First-principles data

At the PBEsol on HSE06 geometries level, Hf on Al's site next to Y on Al's site in wurtzite AlN [P63mc] (charge -1, spin 1, about Cs symmetry, nucleus: Al with 4 N at 1.82 to 1.90 Å, 5.47 Å from the atom with the most spin, mean of 2 alike) (remark: the sign means little, as η is near 1) shows a quadrupole coupling eQVzz/h of ²⁷Al of -4.14 MHz. At the HSE level, Ga on Al's site next to Si on Al's site in α-Al2O3 [R-3c] (charge 0, spin 1/2, about C3 symmetry, nucleus: Al with 6 O at 1.83 to 2.00 Å, 3.77 Å from the atom with the most spin, mean of 3 alike) (remark: this charge is never the stable one; the sign means little, as η is near 1) shows a quadrupole coupling eQVzz/h of ²⁷Al of -3.27 MHz and a field-gradient asymmetry η of 0.95.